formula  symmetry  case  method  result
tetragonal LaYSc2O6  I-42m, #121  -  DFT (PBEsol)  energy of formation -3.54 eV per atom
monoclinic SnCSi2O8  C2, #5  at 2 gigapascals  DFT (PBE)  longest distance from Si to its first shell of neighbours 1.654 Å; change in volume -5.131 %